Simulation summary

At the DFT-r2SCAN level, LaNi4Ga2As2 (No. 139) shows a bulk modulus of 121 GPa. According to DFT-PBE, A15 Cr3Ir (spin-paired calculation) has a bulk modulus of 277 GPa. According to DFT-r2SCAN, KIrIn5 (No. 123) has a bulk modulus of 50 GPa. At the DFT-PBE level, B2 MgAg shows a bulk modulus of 64 GPa. In experiments on it, the bulk modulus is 64.8 GPa (beta', single crystal, 350 K, from single-crystal elastic constants). At the r2SCAN+rVV10 level, Tl2YAuTe3 (No. 2) shows a bulk modulus of 34 GPa. At the DFT-PBE level, K2NaAlF6 (No. 225) shows a bulk modulus of 44 GPa. According to DFT-r2SCAN, CeCo4B4 (No. 137) has a bulk modulus of 232 GPa. According to DFT-r2SCAN, GdPtCu3Be (No. 187) has a bulk modulus of 135 GPa. According to DFT-r2SCAN, ReCoB (No. 189) has a bulk modulus of 352 GPa. At the r2SCAN+rVV10 level, V2Mo2O11 (P-1) shows a bulk modulus of 99 GPa. According to r2SCAN+rVV10, Bi2Hg2Te3 (No. 164) has a bulk modulus of 26 GPa. According to DFT-r2SCAN, CmHfTa3C5 (No. 160) has a bulk modulus of 260 GPa.